DFT results

At the r²SCAN level, orthorhombic BeRuYB(110) surface (#33) shows a surface energy of 1.9 J/m2.
According to r²SCAN+rVV10, the (012) surface of Li2ZnTe2 (Fdd2) (remark: perhaps lowered by a distortion) has a surface energy of 0.4 J/m2.
According to r²SCAN, tetragonal AlInZnGeN4(001) surface (#82) has a surface energy of 2.3 J/m2.
According to r²SCAN, orthorhombic V2NbCu7Li2Te12(111) surface (#35) has a surface energy of 0.4 J/m2.
According to r²SCAN, the (001) surface of LaYO2Te (I4mm) has a surface energy of 0.7 J/m2.
At the r²SCAN level, cubic Zn2MgSc(110) surface (#225) shows a surface energy of 1.3 J/m2.
At the r²SCAN level, tetragonal RhFe3(101) surface (#139) shows a surface energy of 2.5 J/m2.
At the r²SCAN level, delta-ZrH2(111) surface shows a surface energy of 1.3 J/m2.
At the r²SCAN level, tetragonal Zn5CuPd3(109) surface (#107) shows a surface energy of 1.3 J/m2.
According to r²SCAN, monoclinic TaSb2(20-1) surface (#12) has a surface energy of 0.8 J/m2.
According to r²SCAN, monoclinic Nb2GaScO8(001) surface (#8) has a surface energy of 0.6 J/m2.
According to r²SCAN, cubic PtFeSb6(110) surface (#201) (spin-restricted) (remark: may be polar) has a surface energy of 1.0 J/m2.